First-principles data

formula, space group, case, functional, remark, result
Ti_W in a-WN, -, mean over sites, RPBE on r2SCAN geometries, not checked against measurements; a learned potential made the glass, E_f of the substitutional defect relative to bulk Ti and bulk W -2.37 eV
porous methylated silica glass (SiCOH) containing two CH3 groups per three Si (modeled by Si27C18O45H54), -, "one N2 molecule, at one cell's bottleneck, centred 2.7 Å from the nearest atom of the undisturbed glass, closest contact N to H 2.87 Å", r2SCAN+rVV10, "the glass is a bond-switching model; the top is approximate, as no saddle converged", length of the activated jump 3.4 Å; greatest start-to-end displacement of an atom of the glass matrix in the activated hop 0.2 Å; saddle-point energy of that single hop relative to its higher-energy endpoint (lower-precision settings) 0.03 eV; energy barrier for that single jump from its lower-energy side at coarser settings 0.04 eV
an isolated pair of neutral Cl and Te atoms, -, "lowest electronic state found, spin-unrestricted", scalar-relativistic r2SCAN, -, ⟨S²⟩ at 1.2 Å 0.76; ⟨S²⟩ at 1.3 Å 0.76; ⟨S²⟩ at 1.4 Å 0.76; ⟨S²⟩ at 1.5 Å 0.76; ⟨S²⟩ at 1.6 Å 0.76; ⟨S²⟩ at 1.8 Å 0.76
AlH2I(ads) → AlHI(ads) + H(ads) on the Mo(110) surface, -, -, harmonic transition-state theory on RPBE//rev-vdW-DF2, a bond is so stretched that an adsorbate may be little more than its pieces, log10 of the rate constant of the forward reaction in s⁻¹ at 200 °C 12.7; log10 of the rate constant of the forward reaction in s⁻¹ at 300 °C 12.8; log10 of the rate constant of the forward reaction in s⁻¹ at 400 °C 12.9
bare W(110) slab, -, "(diisopropylamino)silane adsorbed, 1.13 nm² cell", RPBE//r2SCAN+rVV10, not checked against measurements, molecular adsorption energy (negative if bound) -2.05 eV
isolated C⁰–Nb⁰ atom pair, -, lowest electronic state found, scalar-relativistic r2SCAN, -, energy spacing of the two most stable electronic configurations identified at an interatomic distance of 1.4 Å 0.48 eV; energy spacing of the two most stable electronic configurations identified at an interatomic distance of 1.5 Å 0.46 eV
adsorbate-free GaN(11-20), -, "neutral In atom on Ga's site, 1.14 nm² cell", ωB97M-V//r2SCAN+rVV10, r2SCAN+rVV10 missed its lab check, "segregation energy from the fifth atomic layer to the top atomic layer (negative if favourable) -0.19 eV; segregation energy from the fifth atomic layer to the second atomic layer (negative if favourable) -0.03 eV; E_seg (atomic layer 5 → 3, negative if favorable) -0.07 eV; segregation energy from the fifth atomic layer to the fourth atomic layer (negative if favourable) 0.03 eV"
amorphous SiO2 with 4.1 OH per nm², -, "reaction O-H* + SiH3Me → O-SiH2Me* + H2 (SiH3Me = methylsilane), 1.45 nm² cell, gas at 10 Pa", transition-state theory on optB88-vdW//r2SCAN+rVV10, not checked against measurements; one patch of a glass that a learned potential made; the slab has a lower form, log10 of the first-order rate constant for desorption of the gaseous product in s⁻¹ at 250 °C 12.0
Gd-doped wurtzite GaN with Gd on 16.7% of cation sites, -, "(0001) film at +2% biaxial strain, one quasi-random Ga40Gd8N48 cell, single domain", r2SCAN+rVV10, not checked against measurements, C11 261 GPa; C12 111 GPa; C13 102 GPa; C33 264 GPa; C44 80 GPa
AlN in the wurtzite structure with 25% Mg and 25% Zr cation substitution in the form of all-dopant cation columns along the c direction, -, "stress-free, Al24Mg12Zr12N48 cell, single domain", HSE06, not checked against measurements, C11 286 GPa; C12 145 GPa; C13 117 GPa; C33 203 GPa; C44 104 GPa
InGaZnO4 in a low-density amorphous state at 5.24 g/cm³, -, defect-free, HSE06 on r2SCAN geometries, "such values missed their lab check, which had only other elements; a learned potential made the glass", "¹¹⁵In C_Q magnitude averaged over sites and over 8 quenched models 230 MHz; mean ¹¹⁵In NQCC magnitude (C_Q, lowest of 8 quenched configurations) 218 MHz; average magnitude of the ¹¹⁵In quadrupole coupling constant C_Q, highest of 8 melt-quenched structures 239 MHz; scatter (1σ) of the mean size of the quadrupole coupling C_Q of ¹¹⁵In (over 8 quenched samples) 7 MHz"
Fe_Ga at the 180° (10-10) domain wall in wurtzite GaN, -, "the zigzag inversion boundary IDB*, charge 0, one defect per 99 Å² of wall, wall moving held flat", LDA on r2SCAN+rVV10 geometries, not checked against measurements, "energy barrier for the domain wall to step through the defect in the easier direction 3.196 eV; migration barrier for the domain-wall step through the defect, harder direction 3.269 eV; largest overall uphill energy for the domain wall to get past the defect, easier of the two directions 3.544 eV; maximum cumulative energy rise as the domain wall passes the defect, harder direction 3.545 eV; clean-wall barrier for an equal wall area 3.459 eV"
elemental ruthenium (Ru), P63/mmc, "adsorbed C* on the (0001) facet, unreconstructed, with the B step (close-packed, with a triangular microfacet), on the vicinal (01-19) surface with terraces 10.5 Å wide on average, between A and B steps in turn, one C per 8.1 Å of step, with C at the step, bonded to 1 Ru of the step's edge, 1 Ru of the terrace and 2 Ru of the step's foot", RPBE on rescaled PBEsol geometries, not checked against measurements, energy relative to the most stable terrace site 0.27 eV
"AlMe3 adsorbed on Si(100)-(2×1), with one Br on each dimer atom", -, "coverage 0.85 per nm², intact", HSE06-D3//r2SCAN+rVV10, "not checked against measurements; at best metastable, as a reacted form is lower in r2SCAN+rVV10", adsorption energy relative to ½ Al2Me6 0.03 eV
"polar orthorhombic (Pca21) HfO2 with Al on 6.25% of the cation sites, Y on 6.25% of the cation sites and compensating vacancies on 3.12% of the O sites", -, "stress-free, one quasi-random Hf28Al2Y2O62 cell, uniform polarization reversal with oxygen crossing the cation planes, through Pbcm", r2SCAN, the same calculation in r2SCAN+rVV10 missed its lab check; the polar phase is strongly distorted; real films switch at far lower fields, "intrinsic coercive field from max. dE/dP along the path, forward switching 16.4 MV/cm; intrinsic coercive field from the maximum slope of the switching path, backward 15.2 MV/cm"
"slab model of the orthorhombic Pbcn Hf0.5Zr0.5O2 (001) surface (free-standing, 6 cation layers)", -, "indexed on a 5.0 × 5.7 × 5.2 Å cell, Hf and Zr in alternate planes, with 1 H2O taken up on each face per 28 Å² cell", r2SCAN+rVV10, not checked against measurements, "effective coordination number (ECoN) of cation layer 1, counted from the surface (average of the two surfaces) 5.2; effective coordination number (ECoN) of cation layer 2, counted from the surface (average of the two surfaces) 5.8; effective coordination number (ECoN) of cation layer 3, counted from the surface (average of the two surfaces) 5.8"
CuAu-I ordered InGaAs2, P-4m2, "As on Ga's site, In and Ga in alternate (001) planes (the real alloy is mostly random), charge +2", r2SCAN, "such values missed their lab check, which had only other elements; one k-point can split like atoms by about 0.3 eV", "initial-state Ga 2p core-level binding-energy shift relative to the perfect crystal, averaged over 4 atoms 4.2 Å from the defect center 0.51 eV; initial-state In 3d core-level binding-energy shift relative to the perfect crystal, averaged over 7 atoms 4.2 Å from the defect center 0.49 eV"
"NH2/NH-terminated amorphous Si3N4 (4.3 NH2/nm², 4.3 NH/nm²)", -, "MoO2Cl2 adsorbed on a full inhibitor layer of butanoic acid (bound by nPrCOOH + NH2* → C4H7O2* + NH3; 4.3 per nm²), less one molecule per cell,, 1.16 nm² cell", transition-state theory on optB88-vdW//r2SCAN+rVV10, not checked against measurements; one patch of a glass that a learned potential made; the slab has a lower form; with estimated vibrations, "Arrhenius desorption activation energy of the intact molecule at 400 °C 0.89 eV; lg(k_des/s⁻¹), molecular desorption, T = 250 °C 9.2; lg(k_des/s⁻¹), molecular desorption, T = 400 °C 11.2; lg(k_des/s⁻¹), molecular desorption, T = 550 °C 12.4"
the intermediate in the aqueous oxidation of the Si-Si bond of Si(SiH3)2(OH)-SiH3 (a cluster model of silicon) by H2O2 with HCl, -, "3 further explicit waters, etchant at 1 mol/L, its parts already together, multistep oxidation; at this point: adduct", B3LYP-D4/C-PCM, -, d(Si–Si) for the bond to the leaving group 2.422 Å
Cu, Fm-3m, "free-standing 0.48 nm diameter [110] nanowire, 4 atoms per repeat", PBEsol on rescaled r2SCAN geometries, this method missed its lab check on elements' work functions, Φ 4.52 eV
pristine rutile TiO2(110), -, "reaction Ti* + HCOOH(g) → Ti(HCOO)* + H* (on O) at a top Ti atom (originally bonded to 5 O), 1.15 nm² cell", rev-vdW-DF2//r2SCAN+rVV10, not checked against measurements; sensitive to the slab's thickness, reaction energy ΔE for taking up the ligand -1.87 eV
Lu(C5H5)3 in the solid state, -, "molecular crystal, space group P212121, 4 formula units per primitive cell, hypothetical packing copied from the Yb analogue", rev-vdW-DF2, "this method missed its lab check on differences between like compounds; melting and decomposition are ignored; this method overstates metal-organics' vapor pressures, on average over tenfold; this functional's sublimation energies depend on the pseudopotentials", base-10 logarithm of the vapor pressure in Pa at 25 °C -4.6; base-10 logarithm of the vapor pressure in Pa at 125 °C 0.5; base-10 logarithm of the vapor pressure in Pa at 175 °C 2.1; base-10 logarithm of the vapor pressure in Pa at 225 °C 3.4; temperature giving 1 Torr saturation vapor pressure over the solid 448 K
In2O3 (amorphous), -, "In atom (bonded to 4 O; to 5 O without the defect; 2.54 Å from the defect) at an O vacancy (charge +2; the missing O was bonded to 4 In; nearest metals In at 2.2 Å, In at 2.5 Å, In at 2.9 Å, In at 3.0 Å and In at 3.6 Å)", r2SCAN, "such values missed their lab check, which had only other elements; a learned potential made the glass", nuclear quadrupole interaction constant C_Q(¹¹⁵In) 328 MHz; asymmetry parameter η of the electric field gradient tensor 0.47
gaseous tetramethoxohafnium (Hf(OMe)4), -, "Hf atom (bonded to 4 O), isolated molecule", PBEsol ΔSCF on r2SCAN+rVV10 geometries, "its lab check passed, but lacked some of these elements; less sure for a transition metal in a compound", Hf 4f7/2 CLS relative to Hf coordinated to 4 Cl in an isolated HfCl4 molecule -2.69 eV